DFT results

rutile SnO2 in P42/mnm, Ni on Sn's site, neutral, 1e20 defects/cm³, averaged over directions; r2SCAN + T-matrix and Boltzmann transport (remark: this method missed its lab check); lattice thermal conductivity suppression (1 − κL/κL,0) at 300 K 17 %; extra thermal resistivity at T = 300 K 4.5 m K/kW
wurtzite beryllium monoxide in P6₃mc, Hᵢ, charge -1, no free-carrier scattering, 1e20 defects/cm³, averaged over directions; PBEsol (partly with r2SCAN force constants) + T-matrix and Boltzmann transport (remark: the same calculation in r2SCAN missed its lab check on dopants that give free carriers; the defect's scattering is probably a little low); lattice thermal conductivity suppression (1 − κL/κL,0) at 300 K 44 %; extra thermal resistivity at T = 300 K 2.1 m K/kW
β-trisilicon tetranitride in P6₃/m, Hᵢ, charge -1, no free-carrier scattering, 1e20 defects/cm³, averaged over directions; r2SCAN + T-matrix and Boltzmann transport (remark: this method missed its lab check on dopants that give free carriers; the defect's scattering is probably a little low; this method makes the pure crystal's conductivity far too high; a defect's relative effect may be much too large); lattice thermal conductivity suppression (1 − κL/κL,0) at 300 K 31 %
periclase (magnesium monoxide), Au_Mg, charge -1, no free-carrier scattering, 1e20 defects/cm³; PBEsol (partly with r2SCAN force constants) + T-matrix and Boltzmann transport (remark: the same calculation in r2SCAN missed its lab check on dopants that give free carriers; the defect's scattering is probably a little low; may not be converged in the phonon mesh); lattice thermal conductivity suppression (1 − κL/κL,0) at 300 K 32 %; extra thermal resistivity at T = 300 K 8.9 m K/kW
wurtzite AlN in P63mc, Co on Al's site, charge -1, 3 unpaired electrons, no free-carrier scattering, 1e20 defects/cm³, averaged over directions; HSE06 (partly with r2SCAN force constants) + T-matrix and Boltzmann transport (remark: the same calculation in r2SCAN missed its lab check on dopants that give free carriers; the defect's scattering is probably a little low; leaves out scattering by the defect's spin or reorientation); lattice thermal conductivity suppression (1 − κL/κL,0) at 300 K 50 %; extra thermal resistivity at T = 300 K 2.9 m K/kW
zinc-blende AlAs in F-43m, Zr on Al's site, charge +1, no free-carrier scattering, 1e20 defects/cm³; HSE06 (partly with r2SCAN force constants) + T-matrix and Boltzmann transport (remark: the same calculation in r2SCAN missed its lab check on dopants that give free carriers; the defect's scattering is probably a little low); lattice thermal conductivity suppression (1 − κL/κL,0) at 300 K 68 %; extra thermal resistivity at T = 300 K 21 m K/kW
4H-carborundum in P6₃mc, F_C, 4H polytype, hexagonal (h) C site, neutral, 1 unpaired electron, F relaxed off the site, 1e20 defects/cm³, averaged over directions; PBEsol (partly with r2SCAN force constants) + T-matrix and Boltzmann transport (remark: the same calculation in r2SCAN missed its lab check; leaves out scattering by the defect's spin or reorientation; may not be converged in the phonon mesh; from a small supercell, whose images affect the defect strongly; rough, as an atom is too loosely held to be harmonic); lattice thermal conductivity suppression (1 − κL/κL,0) at 300 K 70 %; extra thermal resistivity at T = 300 K 5.4 m K/kW
C in Fd-3m, O on C's site, neutral, 2 unpaired electrons, 1e20 defects/cm³; HSE06 (partly with r2SCAN force constants) + T-matrix and Boltzmann transport (remark: the same calculation in r2SCAN missed its lab check; leaves out scattering by the defect's spin or reorientation; from a small supercell, whose images affect the defect strongly); lattice thermal conductivity suppression (1 − κL/κL,0) at 300 K 66 %; extra thermal resistivity at T = 300 K 0.74 m K/kW
zinc-blende indium monophosphide in F-43m, O_P, charge -1, no free-carrier scattering, 1e20 defects/cm³; PBEsol (partly with r2SCAN force constants) + T-matrix and Boltzmann transport (remark: the same calculation in r2SCAN missed its lab check on dopants that give free carriers; the defect's scattering is probably a little low; from a small supercell, whose images affect the defect strongly); lattice thermal conductivity suppression (1 − κL/κL,0) at 300 K 50 %; extra thermal resistivity at T = 300 K 20 m K/kW
alpha-Al2O3 in R-3c, Sb on Al's site, charge +2, no free-carrier scattering, 1e20 defects/cm³, averaged over directions; PBEsol (partly with r2SCAN force constants) + T-matrix and Boltzmann transport (remark: the same calculation in r2SCAN missed its lab check on dopants that give free carriers; the defect's scattering is probably a little low); lattice thermal conductivity suppression (1 − κL/κL,0) at 300 K 27 %; extra thermal resistivity at T = 300 K 10 m K/kW
ZnInGaO₄ (IGZO) in R3m, vanadium substituting for zinc, ordered model, charge +3, no free-carrier scattering, 1e20 defects/cm³, averaged over directions; HSE06 (partly with r2SCAN force constants) + T-matrix and Boltzmann transport (remark: the same calculation in r2SCAN missed its lab check on dopants that give free carriers; the defect's scattering is probably a little low; the real, disordered material conducts heat much less well; probably a little high, from the phonon mesh); lattice thermal conductivity suppression (1 − κL/κL,0) at 300 K 32 %; extra thermal resistivity at T = 300 K 18 m K/kW
zinc-blende GeSi in F-43m, Cu_Ge, ordered model, charge -1, no free-carrier scattering, 1e20 defects/cm³; r2SCAN + T-matrix and Boltzmann transport (remark: this method missed its lab check on dopants that give free carriers; rough, as its electronic state depends on the k-points; the real, disordered material conducts heat much less well; sensitive to a small gap between the defect's levels); lattice thermal conductivity suppression (1 − κL/κL,0) at 300 K 77 %; extra thermal resistivity at T = 300 K 26 m K/kW
cubic boron monoarsenide, Mgᵢ, charge +2, no free-carrier scattering, 1e20 defects/cm³; r2SCAN + T-matrix and Boltzmann transport (remark: this method missed its lab check on dopants that give free carriers); lattice thermal conductivity suppression (1 − κL/κL,0) at 300 K 88 %; extra thermal resistivity at T = 300 K 5.2 m K/kW
zinc-blende GaP in F-43m, interstitial Si, charge +2, no free-carrier scattering, 1e20 defects/cm³; r2SCAN + T-matrix and Boltzmann transport (remark: this method missed its lab check on dopants that give free carriers; the defect's scattering is probably a little low); lattice thermal conductivity suppression (1 − κL/κL,0) at 300 K 47 %; extra thermal resistivity at T = 300 K 8.6 m K/kW
bixbyite diindium trioxide, In vacancy, S6-symmetric In site, charge -3, no free-carrier scattering, 1e20 defects/cm³; PBEsol (partly with r2SCAN force constants) + T-matrix and Boltzmann transport (remark: the same calculation in r2SCAN missed its lab check on dopants that give free carriers; the defect's scattering is probably a little low; a lower structure may have been missed; this charge state may not be the stable one); lattice thermal conductivity suppression (1 − κL/κL,0) at 300 K 32 %; extra thermal resistivity at T = 300 K 36 m K/kW
zinc-blende gallium(III) antimonide in F-43m, B_Ga, neutral, 1e20 defects/cm³; HSE06 (partly with r2SCAN force constants) + T-matrix and Boltzmann transport (remark: the same calculation in r2SCAN missed its lab check); lattice thermal conductivity suppression (1 − κL/κL,0) at 300 K 29 %; extra thermal resistivity at T = 300 K 10 m K/kW